crystal; space group; case; theory; calculated min. direct gap [eV]; strain energy [meV/atom]; uniaxial stress (+ tensile, − compressive) [GPa]
In3GaP3Sb; R3m; -1.5% uniaxial strain along [1-100]; DFT-HSE06; 0.676; 1.793; -1.438